Crystal & Symmetry & Case & Theory & Remark & Electron effective mass [m₀] \\
\hline
monoclinic C$_{4}$H$_{7}$I$_{2}$NTe$_{2}$ & Cc & - & HSE & doubtful: the k-points may have missed a band edge, or a crossing of bands & 1.79 \\
C8H6N2O2S4 & P-1 & at 0.5 GPa & r2SCAN+rVV10 & - & 0.98 \\
tetragonal LaGeTaO$_{6}$ & P4$_{2}$nm & - & OFR2 & doubtful & 1.37 \\
triclinic C$_{6}$H$_{2}$B$_{2}$Cl$_{2}$O$_{4}$ & P$\bar{1}$ & external pressure of 4 GPa & PBEsol+D3(BJ) & - & 1.28 \\
monoclinic tetrabromogermane (GeBr$_{4}$) & C2/c & external pressure of 8 GPa & HSE06+D3 & - & 0.97 \\
K3NaAu2As2 & Pm & - & r²SCAN & - & 0.28 \\
NaHSe & P21/m & +0.75% shear strain between [001] and [010] & HSE & - & 0.28 \\
orthorhombic K$_{2}$PdH$_{3}$Cl & Amm2 & - & LMBJ & - & 1.85 \\
hexagonal CsY$_{2}$TlTe$_{4}$ & P$\bar{6}$m2 & -1.2% (0001) biaxial strain & HSE & - & 0.51 \\
CdGeO3 & R-3c & - & LDA & - & 0.18 \\
triclinic Zn$_{6}$S$_{2}$Te$_{3}$Se & P1 & external pressure of 1 GPa & GGA-PBEsol & - & 0.11 \\
rhombohedral Al$_{6}$Ge$_{5}$ & R$\bar{3}$c & - & r²SCAN & - & 0.21 \\
SrCu2O2 & I41/amd & +2% biaxial strain in the (100) plane, other dimensions held & r²SCAN & - & 1.26 \\
monoclinic C$_{10}$H$_{4}$Cl$_{2}$N$_{4}$Te$_{4}$ & P2$_{1}$/c & - & rVV10 & - & 0.53 \\
cubic xenon (Xe) & Im$\bar{3}$m & - & SCAN & - & 0.46 \\
Ga3AlSe2S2 & P3m1 & +1.2% uniaxial strain along [1-100] & r2SCAN+D3(BJ) & - & 0.50 \\